{"compound": "4H-carborundum", "space_group": "P63mc, #186", "system": "Be substitutional on C, on the quasi-cubic site of C, net spin 2 μB at charge 0 and 1 μB at charge -1", "method": "HISS", "remark": "the same atoms are lower as another defect; the spin is unsure; this method missed its lab check", "transition level ε(-/0) measured from the VBM [eV]": 1.97, "transition level ε(-/0) measured down from the CBM [eV]": 1.71, "measured": "SiC (phase not stated): defect level above the valence band 0.42 eV (for Be, acceptor, simplified-model analysis, Hall measurements), defect level above the valence band 0.6 eV (3e+17 carriers per cm³, for Be, 100 to 400 K, acceptor, electrical measurements)"}
{"compound": "cubic dysprosium sesquioxide", "system": "Ge substitutional on Dy, on the 8a site with 6 O neighbours at a mean 2.28 Å", "method": "G0W0@r2SCAN + r2SCAN relaxation energies", "remark": "the host's gap may be too narrow; not converged with the cell's size; not checked against measurements; 4f levels left out", "transition level ε(-/+) measured from the VBM [eV]": 3.78}
{"compound": "baddeleyite-type hafnium(IV) oxide", "system": "Ru substitutional on Hf, net spin 1 μB at charge -3 and 0 μB at charge -4, in a metastable form at charge -3", "method": "DD-r2SCAN", "remark": "one charge is never the lowest (negative U)", "transition level ε(4-/3-) measured from the VBM [eV]": 5.36, "transition level ε(4-/3-) measured down from the CBM [eV]": 1.22}
{"compound": "YAl3N4", "space_group": "Cm, #8", "system": "Ru substitutional on Y, an ordered alloy", "method": "HSE", "remark": "less sure for a partly filled d or f shell; a charge may not be stable; the host's gap may be too narrow", "transition level ε(2-/-) measured from the VBM [eV]": 3.53, "transition level ε(2-/-) measured down from the CBM [eV]": 0.21}
{"compound": "an extra Cu atom in amorphous SiOₓ with x = 1.5", "system": "mean over cells' lowest sites", "method": "PBEsol on r2SCAN geometries", "remark": "not checked against measurements; the glass is a bond-switching model", "transition level ε(0/+) measured from the VBM [eV]": 1.45, "transition level ε(-/0) measured from the VBM [eV]": 1.64}
{"compound": "rhombohedral YOF", "space_group": "R-3m", "system": "W on Y's site", "method": "r2SCAN with HSE06 band edges", "remark": "spin-orbit coupling matters here, and is left out; less sure for a partly filled d or f shell; the host's gap may be too narrow", "transition level ε(2+/3+) measured from the VBM [eV]": 2.72, "transition level ε(2+/3+) measured down from the CBM [eV]": 3.92, "transition level ε(+/2+) measured from the VBM [eV]": 3.37, "transition level ε(+/2+) measured down from the CBM [eV]": 3.27, "transition level ε(-/+) measured from the VBM [eV]": 5.03, "transition level ε(-/+) measured down from the CBM [eV]": 1.61}
{"compound": "substitutional Se on the N site (Se_N) in freestanding monolayer h-BN", "method": "r2SCAN+rVV10 + spin-orbit coupling", "remark": "such values missed their lab check", "transition level ε(0/+) measured from the VBM [eV]": 2.50, "Fermi-level position of the +1/0 charge-state transition, with the vacuum level as zero [eV]": -3.54, "transition level ε(-/0) measured from the VBM [eV]": 3.98, "Fermi-level position of the 0/-1 charge-state transition, with the vacuum level as zero [eV]": -2.06}
{"compound": "α-aluminium trifluoride", "space_group": "R-3c, #167", "system": "interstitial Ru atom", "method": "DD-RSH-CAM", "remark": "a lower state may be missing; less sure for a partly filled d or f shell; the host's gap may be too wide; this method missed its lab check", "transition level ε(+/2+) measured from the VBM [eV]": 6.83, "transition level ε(+/2+) measured down from the CBM [eV]": 8.69, "transition level ε(-/+) measured from the VBM [eV]": 12.43, "transition level ε(-/+) measured down from the CBM [eV]": 3.09, "transition level ε(2-/-) measured from the VBM [eV]": 13.43, "transition level ε(2-/-) measured down from the CBM [eV]": 2.08}
{"compound": "interstitial Ir atom in OSG (SiCOH) with two methyl groups per three Si atoms", "system": "mean over cells' lowest sites", "method": "HSE06 on r2SCAN geometries", "remark": "not checked against measurements; the glass is a bond-switching model", "transition level ε(+/2+) measured from the VBM [eV]": 0.40, "transition level ε(0/+) measured from the VBM [eV]": 3.33, "transition level ε(-/0) measured from the VBM [eV]": 4.49}
{"compound": "an adatom of Se on free-standing monolayer InSe", "method": "rev-vdW-DF2", "remark": "the same atoms are lower as another defect; such values missed their lab check", "transition level ε(+/2+) measured from the VBM [eV]": -0.73, "transition level ε(+/2+) measured down from the CBM [eV]": 2.19, "Fermi-level position of the +2/+1 charge-state transition, with the vacuum level as zero [eV]": -6.88, "transition level ε(0/+) measured from the VBM [eV]": -0.18, "transition level ε(0/+) measured down from the CBM [eV]": 1.64, "Fermi-level position of the +1/0 charge-state transition, with the vacuum level as zero [eV]": -6.34}
{"compound": "single Zr vacancy in a freestanding 1T-ZrS2 monolayer", "method": "r2SCAN+rVV10 + spin-orbit coupling", "remark": "one charge is never the lowest in HSE06 (negative U); such values missed their lab check", "transition level ε(+/2+) measured from the VBM [eV]": 0.15, "transition level ε(+/2+) measured down from the CBM [eV]": 1.35, "Fermi-level position of the +2/+1 charge-state transition, with the vacuum level as zero [eV]": -6.61, "transition level ε(0/+) measured from the VBM [eV]": -0.02, "transition level ε(0/+) measured down from the CBM [eV]": 1.51, "Fermi-level position of the +1/0 charge-state transition, with the vacuum level as zero [eV]": -6.78}
{"compound": "2H-tungsten(IV) selenide", "space_group": "P63/mmc, #194", "system": "Ba substitutional on W", "method": "DD-RSH-CAM", "remark": "not converged with the cell's size; a charge may not be stable", "transition level ε(0/+) measured from the VBM [eV]": 0.00, "transition level ε(0/+) measured down from the CBM [eV]": 1.51}